{"compound": "TaNb3", "space_group": "Fm-3m", "method": "r2SCAN+rVV10", "remark": "doubtful: it includes the strain energy of another functional's geometry", "ΔE_mix vs. Im-3m Ta and Im-3m Nb [meV per atom]": 0.633}
{"compound": "ordered Ta0.5Nb0.5", "space_group": "Pm-3m", "method": "r²SCAN", "remark": "doubtful: it includes the strain energy of another functional's geometry", "ΔE_mix vs. Im-3m Ta and Im-3m Nb [meV per atom]": 0.925}